| formula | system | functional | remark | result |
|---|---|---|---|---|
| amorphous InGaZnO₄ quenched at 3 K/ps | O atom (bonded to 3 Ga; 3.03 Å from the defect) at an O vacancy (charge 0; the missing O was bonded to 1 In, 1 Ga and 2 Zn; nearest metals Zn at 1.7 Å, Ga at 1.8 Å, Zn at 2.3 Å, In at 2.4 Å and Zn at 2.9 Å) | LAK on r2SCAN geometries | such values missed their lab check; a learned potential made the glass | ¹⁷O quadrupolar coupling constant C_Q 4.34 MHz |
| amorphous InZnO_x (In/Zn = 1/1) | O atom (bonded to 2 In and 2 Zn; 3.89 Å from the defect) at interstitial H (charge +1; as a hydroxyl; nearest metals In at 2.5 Å, In at 2.7 Å, In at 2.7 Å, Zn at 2.8 Å and Zn at 2.9 Å) | LAK on r2SCAN geometries | such values missed their lab check; a learned potential made the glass; includes a lasting rearrangement of the glass | ¹⁷O quadrupolar coupling constant C_Q 0.87 MHz |
| non-crystalline In–Ga–Zn oxide with [In]:[Ga]:[Zn] = 5:1:3 | O atom (of a hydroxyl; neighbours Zn at 2.04 Å (which has 5 O), In at 2.13 Å (6 O), In at 2.47 Å (4 O); H at 0.985 Å; 0.98 Å from the defect) at interstitial H (charge -1; as a hydroxyl; nearest metals Zn at 2.4 Å, In at 2.5 Å, In at 2.6 Å, In at 2.9 Å and In at 3.1 Å) | HSE06 on r2SCAN geometries | such values missed their lab check; a learned potential made the glass; it may ionize in a larger cell; metals trap two of the electrons, and in HSE06 such forms are almost never as stable as charge +1; includes a lasting rearrangement of the glass | ¹⁷O quadrupolar coupling constant C_Q -4.69 MHz; EFG asymmetry parameter η 0.47 |
| non-crystalline In–Ga–Zn oxide with [In]:[Ga]:[Zn] = 2:2:1 | O atom (bonded to 1 In, 1 Ga and 1 Zn; 3.41 Å from the defect) at interstitial H (charge +1; as a hydroxyl; nearest metals Ga at 2.2 Å, Ga at 2.5 Å, Ga at 2.7 Å, In at 2.8 Å and Ga at 3.3 Å) | r²SCAN | such values missed their lab check; a learned potential made the glass | ¹⁷O quadrupolar coupling constant C_Q 5.14 MHz; EFG asymmetry parameter η 0.79 |
| amorphous In-Zn oxide (In:Zn = 1:3) | O atom (bonded to 1 In and 3 Zn; 3.02 Å from the defect) at an O vacancy holding one H (charge -1; as H on metal; the missing O was bonded to 3 In and 1 Zn; nearest metals In at 1.7 Å, Zn at 2.0 Å, Zn at 2.2 Å, Zn at 2.7 Å and Zn at 3.0 Å) | LAK on r2SCAN geometries | such values missed their lab check; a learned potential made the glass; it may ionize in a larger cell; metals trap two of the electrons, and in HSE06 such forms are almost never as stable as charge +1 | ¹⁷O quadrupolar coupling constant C_Q -2.21 MHz |
| non-crystalline Ga₂O₃ | O atom (bonded to 3 Ga at 1.84 to 1.89 Å), defect-free, melt-quenched sample 1 | r2SCAN with semicore states | such values missed their lab check; a learned potential made the glass | ¹⁷O quadrupolar coupling constant C_Q 5.75 MHz |
| non-crystalline In–Ga–Zn oxide with [In]:[Ga]:[Zn] = 4:2:3 | O atom (bonded to 3 In and 1 Zn at 1.94 to 2.27 Å), defect-free, melt-quenched sample 5 | HSE06 on r2SCAN geometries | such values missed their lab check; a learned potential made the glass | ¹⁷O quadrupolar coupling constant C_Q -1.87 MHz |
| amorphous InGaO_x (In/Ga = 1/1) | O atom (bonded to 2 In and 2 Ga; 2.72 Å from the defect) at an O vacancy (charge 0; the missing O was bonded to 1 In and 2 Ga; nearest metals Ga at 1.7 Å, Ga at 1.7 Å, In at 2.5 Å, In at 2.9 Å and Ga at 3.2 Å) | HSE06 on r2SCAN geometries | such values missed their lab check; a learned potential made the glass | ¹⁷O quadrupolar coupling constant C_Q -1.02 MHz |